| crystal | symmetry | case | method | remark | result |
|---|---|---|---|---|---|
| C₄Nb₂SiTi | P3m1, no. 156 | uniaxial ε_[112̄0] = +2.4%, ε⊥ = 0 | DFT-PBEsol | without LO-TO splitting | highest zone-center phonon frequency 683 cm⁻¹ |
| Cd₂GaNaO₄ | I4̄2m, no. 121 | - | PBEsol+U | - | volume 14.5 Å³ per atom |
| O₈SiSn₃ | Cmmm, no. 65 | keeping the Sn₃GeO₈ lattice | r2SCAN+D3(BJ) | - | calculated band gap 1.72 eV |
| Si₃Sn | P3m1, no. 156 | keeping the GeSi₃ lattice | DFT-HSE06 | - | calculated band gap 0.00 eV |